Within PBE0-D3(BJ) on r2SCAN+rVV10 geometries, the reaction Si-CH3 + CH3OH → Si-OCH3 + CH4 of one molecule with one Si-CH3 bond in porous low-k organosilicate glass (SiCOH) with two methyl groups per three Si atoms (simulated as Si27C18O45H54) (attack on Si bonded to 3 O and 1 C, cleaving one typical 1.84 Å bond to C that carries 3 H and 1 Si, at 111°, 111° and 111° to that bond) (remark: the glass is a bond-switching model) is found to have a computed E_g(Γ) before the molecule arrives of 7.77 eV, a computed Γ-point band gap of the supercell in the pre-reaction complex of 6.78 eV, a computed transition-state band gap at Γ of 6.65 eV and a computed zone-center band gap of the reacted supercell of 7.49 eV.

The reaction Ge-Ge + HCl → Ge-Cl + H-Ge of one molecule with one Ge-Ge bond in non-crystalline GeSe (single 2.6 Å Ge–Ge bond, a low-TS choice, attacked Ge linked to 3 Se and 1 Ge, leaving Ge linked to 2 Se and 1 Ge at angles of 92° and 93° to the bond) was studied in PBE0-D3(BJ) on r2SCAN+rVV10 geometries (remark: a learned potential made the glass), where its computed E_g(Γ) before the molecule arrives equals 1.99 eV and its computed Γ-point band gap of the supercell in the pre-reaction complex equals 2.06 eV.

Within r2SCAN+rVV10, the reaction Sn-O + HBr → Sn-Br + H-O of one molecule with one Sn-O bond in amorphous SnO2 (at one 2.05 Å bond picked as typical, with the attacked Sn bonded to 6 O, and the leaving O to 3 Sn at angles of 102° and 130° to the bond) (remark: a learned potential made the glass) is found to have a computed E_g(Γ) before the molecule arrives of 1.26 eV, a computed Γ-point band gap of the supercell in the pre-reaction complex of 0.84 eV, a computed transition-state band gap at Γ of 0.99 eV and a computed zone-center band gap of the reacted supercell of 1.14 eV.

Within PBE0-D3(BJ) on r2SCAN+rVV10 geometries, the reaction Ga-O + HBr → Ga-Br + H-O of one molecule with one Ga-O bond in non-crystalline Ga2O3 (one site selected for a low-lying transition state and product, d(Ga–O) = 1.79 Å, ∠Ga–O–Ga = 103°, attacked Ga with 4 O neighbors, leaving O with 2 Ga) (remark: a learned potential made the glass; the molecule falls apart with no barrier; the attacked bond doesn't fully break) is found to have a computed zone-center band gap of the reacted supercell of 3.91 eV.

The reaction B-N + H2S → B-SH + H-N of one molecule with one B-N bond in amorphous sp²-BN (scission of a representative 1.51 Å bond, with 3 N around the attacked boron and 3 B around the leaving nitrogen, whose other bonds lie 102° and 125° from it) was studied in r2SCAN+rVV10 (remark: the glass is a bond-switching model), where its computed E_g(Γ) before the molecule arrives equals 2.60 eV, its computed Γ-point band gap of the supercell in the pre-reaction complex equals 2.56 eV and its computed zone-center band gap of the reacted supercell equals 2.62 eV.

The reaction Zr-O + NH3 → Zr-NH2 + H-O of one molecule with one Zr-O bond in amorphous Zr2Al2O7 (at one 2.17 Å bond picked as typical, with the attacked Zr bonded to 8 O, and the leaving O to 1 Al and 2 Zr at angles of 97° and 112° to the bond) was studied in PBE0-D3(BJ) on r2SCAN+rVV10 geometries (remark: a learned potential made the glass), where its computed E_g(Γ) before the molecule arrives equals 6.10 eV and its computed Γ-point band gap of the supercell in the pre-reaction complex equals 5.84 eV.

Within PBE0-D3(BJ) on r2SCAN+rVV10 geometries, the reaction Ca-O + H2 → Ca-H + H-O of one molecule with one Ca-O bond in non-crystalline CaMgSi2O6 (one site picked for a low TS, d(Ca–O) = 2.31 Å, CN(attacked Ca) = 6 O, CN(leaving O) = 1 Si + 2 Ca, angles to the bond at O = 108°, 132°) (remark: a learned potential made the glass) is found to have a computed E_g(Γ) before the molecule arrives of 6.39 eV and a computed Γ-point band gap of the supercell in the pre-reaction complex of 6.47 eV.

Within PBE0-D3(BJ) on r2SCAN+rVV10 geometries, the reaction Se-Se + H2 → Se-H + H-Se of one molecule with one Se-Se bond in non-crystalline As2Se3 (bond length 2.37 Å at one typical site, Se under attack bonded to 1 Se and 1 As, leaving Se to 1 Se and 1 As, inclined 101° to the bond) (remark: a learned potential made the glass) is found to have a computed E_g(Γ) before the molecule arrives of 2.58 eV, a computed Γ-point band gap of the supercell in the pre-reaction complex of 2.55 eV, a computed transition-state band gap at Γ of 1.99 eV and a computed zone-center band gap of the reacted supercell of 2.54 eV.

Within PBE0-D3(BJ) on r2SCAN+rVV10 geometries, the reaction Hf-O + HBr → Hf-Br + H-O of one molecule with one Hf-O bond in non-crystalline Hf2Si2O5N2 (at one 2.02 Å bond picked for a low transition state, with the attacked Hf bonded to 3 O and 2 N, and the leaving O to 1 Si and 1 Hf at an angle of 104° to the bond) (remark: a learned potential made the glass; the attacked bond doesn't fully break) is found to have a computed transition-state band gap at Γ of 4.97 eV and a computed zone-center band gap of the reacted supercell of 4.93 eV.

Within PBE0-D3(BJ) on r2SCAN+rVV10 geometries, the reaction La-O + NH3 → La-NH2 + H-O of one molecule with one La-O bond in non-crystalline La2Si2O7 (for cleavage of one typical La–O bond of length 2.64 Å, La center bound to 8 O, departing O bound to 1 Si and 3 La, angles at O of 94°, 98° and 113° to the bond) (remark: a learned potential made the glass) is found to have a computed E_g(Γ) before the molecule arrives of 6.96 eV and a computed Γ-point band gap of the supercell in the pre-reaction complex of 7.08 eV.

The reaction Ge-Se + HCl → Ge-Cl + H-Se of one molecule with one Ge-Se bond in non-crystalline GeSe2 (one scissile bond of 2.44 Å selected for a low-lying transition state, with 2 Se around the target Ge and 2 Ge around the leaving Se, whose other bond is at 94° to it) was studied in PBE0-D3(BJ) on r2SCAN+rVV10 geometries (remark: a learned potential made the glass), where its computed E_g(Γ) before the molecule arrives equals 2.39 eV and its computed Γ-point band gap of the supercell in the pre-reaction complex equals 2.40 eV.

Within PBE0-D3(BJ) on r2SCAN+rVV10 geometries, the reaction Y-O + NH3 → Y-NH2 + H-O of one molecule with one Y-O bond in non-crystalline Y2O3 (at one representative 2.16 Å Y–O bond, attacked Y coordinated by 6 O, leaving O by 4 Y at 87°, 100° and 105° to that bond) (remark: a learned potential made the glass) is found to have a computed E_g(Γ) before the molecule arrives of 5.98 eV and a computed Γ-point band gap of the supercell in the pre-reaction complex of 5.94 eV.